tetragonal Be2SeTe (space group #122)
functional: PBE0
computed bandgap: 3.62 eV

SiO2 (space group P21/c), -2.4% biaxial strain in the (001) plane, other dimensions held
functional: HSE06 hybrid DFT
computed bandgap: 7.68 eV
expt.: unstrained SiO2 (amorphous, fused silica): band gap 8.9 eV

rhombohedral In5Al2As7 (space group #160)
functional: r2SCAN meta-GGA
remark: without LO-TO splitting
ω_max(Γ): 368 cm^-1

monoclinic AgSi (space group #11)
functional: PET-OMat-S (machine-learned potential)
heat of formation: 0.27 eV per atom

cubic Li2PdGa (space group #216)
functional: optB88-vdW
computed bandgap: 0.00 eV

LaAlGa2 (space group P-3m1)
functional: r2SCAN meta-GGA
average volume per atom: 23.3 Å³/atom

B35 FeGe, -1.2% uniaxial strain along [1-100]
functional: DFT (PBEsol)
lowest zone-centre optic mode frequency (negative when imaginary): 127.1 cm^-1

tetragonal LaGa6Pd (space group #123)
functional: r2SCAN meta-GGA
computed bandgap: 0.00 eV